DFT results

One Kr atom in phosphosilicate glass with one P to eight Si (modelled as Si32P4O74) (at one cell's lowest site, centred 2.78 Å from the nearest atom of the undisturbed glass, closest contact Kr to O 2.93 Å) was studied in rev-vdW-DF2 on r2SCAN+rVV10 geometries (remark: not checked against measurements; the glass is a bond-switching model), where its E(host + dissolved gas) − E(host) − E(free gas) equals 0.12 eV.

Within harmonic transition-state theory on RPBE//rev-vdW-DF2, the reaction Ru(cymene)(tmm)* → Ru(CH2C(CH)CH2)(cymene)* + H* on Ru(0001) precovered with 5.0 H per nm² (1.59 nm² cell, cymene: p-cymene, tmm: trimethylenemethane) (remark: the search may have missed a lower arrangement of the layer; any barrier to entering the layer is left out; may be too fast, as any rise to the separated fragments isn't counted) is found to have a log10 of the reactive sticking coefficient at 300 °C, neglecting site blocking by the layer of -16.1.

Within r2SCAN-D4//ωB97X-D3(BJ), the gas-phase ion-pair formation e⁻ + SnHEt2 → SnHEt⁻ + C2H5⁺ + e⁻ (remark: not checked against measurements) is found to have a thermodynamic threshold energy at 0 K of 8.62 eV.

polar orthorhombic (Pca21) ZrO2 with Gd on 6.25% of the cation sites and compensating vacancies on 1.56% of the O sites ((001)-oriented film at -2% epitaxial strain, biaxial, one Zr30Gd2O63 special quasirandom structure, uniform switching through the Pbcm phase, oxygen ions passing through the cation planes) was studied in HSE06 on r2SCAN+rVV10 geometries (remark: 4f levels left out), where its calculated VBM–CBM gap (at the transition state) equals 4.74 eV.

Ti on Ga's site in wurtzite GaN (space group P63mc) (net spin 0 μB at charge +1 and 1 μB at charge 0) was studied in HISS, where its mass-weighted structural difference ΔQ = (Σ m_i ΔR_i²)^½ between charge states +1 and 0 equals 1.15 amu^½ Å and its maximum ionic displacement between the +1 and 0 charge states equals 0.11 angstrom.

Within PBEsol (partly with r2SCAN force constants) + T-matrix and Boltzmann transport, the point defect Y(Ge) in rutile GeO2 (space group P42/mnm, No. 136) (defects of charge -1 at 1×10²⁰ cm⁻³, no scattering by free electrons or holes, mean over crystal directions) (remark: the same calculation in r2SCAN missed its lab check on dopants that give free carriers; the defect's scattering is probably a little low; rough, as an atom is too loosely held to be harmonic) is found to have a κ_ph at T = 200 K of 53.4 W/(m K), a κ_ph at T = 400 K of 26.0 W/(m K) and a κ_ph at T = 600 K of 17.3 W/(m K).

Within LAK on r2SCAN geometries, an In atom (neighbours O at 2.10, 2.11, 2.21, 2.23 and 2.36 Å; nearest metal Ga at 3.10 Å; 1.71 Å from the defect) at an O vacancy (charge +1; the missing O was bonded to 2 In and 1 Ga; nearest metals In at 1.7 Å, Ga at 2.0 Å, In at 2.3 Å, In at 3.0 Å and In at 3.4 Å) in amorphous indium gallium zinc oxide with an atomic ratio of In:Ga:Zn = 3:1:1 (remark: a learned potential made the glass; it may ionize in a larger cell; this form is never the stable one in HSE06) is found to have a site-projected s spin magnetisation (PAW sphere) of 0.053 electrons, a p spin population ρ_p inside the atom's PAW sphere of 0.044 electrons and a d-orbital spin population in the atom's PAW sphere of 0.004 electrons.

gaseous SnCl4(NMe3) (name: tetrachloro(trimethylamine)tin) was studied in binary-encounter-Bethe (BEB) theory on Hartree-Fock orbitals with an ωB97M-V threshold (remark: not checked against measurements), where its total ionisation cross section σ_ion for 12 eV electrons equals 0.387 Å², its total ionisation cross section σ_ion for 15 eV electrons equals 2.71 Å², its total ionisation cross section σ_ion for 20 eV electrons equals 8.47 Å², its total ionisation cross section σ_ion for 30 eV electrons equals 16.8 Å², its total ionisation cross section σ_ion for 50 eV electrons equals 23.8 Å² and its total ionisation cross section σ_ion for 70 eV electrons equals 25.2 Å².

A C atom (in C3H9AlNO; bonded to H, O and 2 C) of the adsorbed product of the step O-AlMe(OiPr)* + NH3 → O-Al(NH2)(OiPr)* + CH4 (earlier: AlMe2(OiPr) monomer binds at O-H and loses Me as CH4) on α-cristobalite SiO2(101) with 4.9 single silanols per nm² (coverage 0.61 per nm²) was studied in HSE06 ΔSCF on r2SCAN+rVV10 geometries (remark: not checked against measurements; the product may have lower forms), where its C 1s BE shift from gas-phase DMAI (reference atom: C bonded to H, O and 2 C) equals 0.07 eV.

An O atom (bonded to 1 Ga and 2 Zn; 3.20 Å from the defect) at an O vacancy holding one H (charge -1; as H on metal; the missing O was bonded to 1 Ga and 2 Zn; nearest metals Zn at 1.8 Å, Zn at 2.5 Å, Ga at 2.7 Å, Zn at 3.4 Å and Ga at 3.8 Å) in underdense amorphous InGaZnO4 of density 5.53 g/cm³ was studied in HSE06 on r2SCAN geometries (remark: such values missed their lab check; a learned potential made the glass; metals trap two of the electrons, and in HSE06 such forms are almost never as stable as charge +1), where its ¹⁷O quadrupole coupling constant (C_Q) equals 5.48 MHz.

N on O's site in amorphous In-Ga-Zn oxide (In:Ga:Zn = 1:1:4) (at an O site originally bonded to Ga at 1.82 Å, Zn at 1.89 Å, Zn at 1.92 Å) was studied in r²SCAN (remark: a learned potential made the glass; not checked against measurements, and a related check on crystals missed; a single hole may be bound too weakly; one site in one model; in a larger cell the conduction band may take its electrons), where its (0/−) charge transition level below the CBM equals -0.39 eV and its (0/−) charge transition level above the VBM equals 1.64 eV.

Within optB88-vdW//r2SCAN+rVV10, bis(ethylcyclopentadienyl)ruthenium adsorbed on a full inhibitor layer of acetic acid (bound by AcOH + OH* → C2H3O2* + H2O; 5.6 per nm²) on Cu2O(100) with a bridging OH density of 5.6 nm⁻², as a model of the native oxide on Cu (surface cell area 1.43 nm²) (remark: not checked against measurements) is found to have an E_ads of the molecule (negative = bound) of -0.81 eV.